Crystal & Space group & Functional & V/N [Å³/atom] \\
\hline
MnFe2Co3 intermetallic & P4/mmm & PBEsol & 11.1 \\
Na2TcI6 (sodium technetium iodide) & R-3 & r2SCAN+rVV10 & 34.0 \\
SrCuBi intermetallic & Cmcm & HSEsol & 26.9 \\
ZrHfCTe & P-3m1 & PBEsol & 17.3 \\